Simulation summary

* Ni3PtCu3 (space group P63/m): DFT-r2SCAN resistivity–mean free path product along the worst axis 11.6 ×10⁻¹⁶ Ω m², spin polarization of the current 64 %